DFT results

bixbyite In₂O₃, point defect Ni_In, charge -1, spin 1, on the In site with 6 O at a mean 2.18 Å, about S6 symmetry, nucleus: In with 6 O at 2.17 to 2.19 Å, 5.08 Å from the atom with the most spin, mean of 6 alike; DD-PBE0 on HSE06 geometries (remark: the isotropic part lacks core polarization); isotropic ¹¹⁵In hyperfine coupling a -0.56 MHz; axial ¹¹⁵In hyperfine coupling b (A∥ = a + 2b) 0.11 MHz
InGaZnO4 (P2/m), vacancy of In, Ga and Zn ordered in rows, charge -2, spin 1/2, on the In site with 6 O at a mean 2.19 Å, about Cs symmetry, nucleus: In with 6 O at 2.09 to 2.26 Å, 2.23 Å from the atom with the most spin, mean of 2 alike; HSE06 (remark: the isotropic part lacks core polarization); isotropic ¹¹⁵In hyperfine coupling a -76.3 MHz; axial ¹¹⁵In hyperfine coupling b (A∥ = a + 2b) -2.11 MHz